Calculated properties

| Compound | Symmetry | System | Theory | Result |
|---|---|---|---|---|
| Al<sub>2</sub>AsSb | R3m, rhombohedral | - | PBE | unit cell dimension a 4.230 angstrom; unit-cell edge length c 20.77 angstrom; D<sub>calc</sub> 3.879 g cm⁻³; mean NN distance 2.542 angstrom; min. internuclear distance 2.488 angstrom |
| Pt | - | palladium at a substitutional site (PdPt), 1 of 27 replaced | r²SCAN | unit cell dimension a 3.942 angstrom; mean dopant–neighbour distance over the 12 closest atoms 2.782 angstrom; relative change in volume per atom -0.115 % |